First-principles data

- Ac2 Mg1 Te6 Zr1(010) surface (space group P21/c, #14), slab: large: r2SCAN+rVV10 E_ads of CO (this calculation's functional) -0.87 eV
- Bi4 Rh1 (space group Fddd, #70): r2SCAN+rVV10 volume 31 Å^3/atom
- Mg16 Sn1 Te18 (space group P3, #143): r2SCAN+rVV10 mass per unit volume 3.93 g cm⁻³, decomposition energy ΔE_d (compound minus competing phases) 21 meV per atom, cohesive energy 3.14 eV atom⁻¹
- CsInS2 (space group C2/c), (11-1) surface: r²SCAN specific surface energy 0.4 J/m²
- Ba1 O6 Te1 Zr1 (space group P312, #149): r²SCAN mass per unit volume 5.15 g cm⁻³, decomposition energy ΔE_d (compound minus competing phases) 13 meV per atom, cohesive energy 5.53 eV atom⁻¹
- O1 Sr4 Zn2 (space group P4/nmm, #129): r²SCAN ΔH_f -0.9 eV atom⁻¹
- Cd1 O6 Pd1 Sm2 (space group P21/c, #14): r²SCAN (remark: 4f levels left out) computed bandgap energy 1.8 eV
- Cu1 Ga1 Li4 Se4(101) surface (space group P21/m, #11): r²SCAN specific surface energy 0.3 J/m²